Calculations on ScAg2GaS4 (space group I-4) with r2SCAN+D3(BJ)-ATM yield a calculated bandgap of 2.10 eV.
With PET-OMat-S (machine-learned potential), we obtain for AuIrWV (space group Pmmm) a bulk modulus B$_0$ of 249 GPa.
Calculations on In$_2$S$_2$Se (space group I4$_1$md) with PBEsol yield a bulk modulus B$_0$ of 18 GPa.
With PBEsol, we obtain for Mn$_4$Cs$_2$Se$_3$S (space group Amm2) (remark: not the ground state) an enthalpy of formation of -0.58 eV/atom.
With optB88-vdW+SOC, we obtain for RhPtW (space group P4/nmm) a calculated bandgap of 0.00 eV.
Calculations on AlGa$_2$In$_2$As$_5$ (space group I$\bar{4}$m2) (biaxially strained by -1.6% in the (001) plane) with HSE06 yield a calculated direct gap E$_g$,dir of 1.126 eV, an elastic strain energy of 4.293 meV atom⁻¹ and a mean biaxial stress (tension positive) of -1.750 GPa.
With HISS, we obtain for B$_3$P$_2$N (space group P3m1) a bulk modulus B$_0$ of 217 GPa.
Calculations on K2HOCl (space group P21/m) with r2SCAN+D4 (remark: doubtful) yield a harmonic average of the effective mass of holes over crystal directions of 3.594 m0.
With PET-OMat-S (machine-learned potential), we obtain for Sr4MgTe5 (space group I4/mmm) (remark: without LO-TO splitting) a highest-frequency Γ mode without LO–TO splitting of 185 cm⁻¹.
Calculations on tetragonal IrCoLuGe2 (space group I-4m2) (lattice fixed to that of LaCoIrGe2) with PBEsol+SOC yield a mean density of states in a window of roughly ±0.2 eV centred on E$_F$ of 0.494 states/eV per atom.
With r²SCAN, we obtain for Ni$_3$Sr$_2$ (space group Immm) a lowest Γ-point phonon frequency excluding acoustic modes (imaginary reported as negative) of 92.49 cm⁻¹.
With PET-MAD-S 1.6 (machine-learned potential), we obtain for AlGaAg$_2$O$_4$ (space group P$\bar{3}$m1) a G$_{VRH}$ of 53.60 GPa, a Young's modulus (Voigt–Reuss–Hill average) of 144.3 GPa, a C$_{11}$ of 273.5 GPa, a C$_{12}$ of 87.61 GPa, a C$_{13}$ of 67.43 GPa and a C$_{33}$ of 437.9 GPa.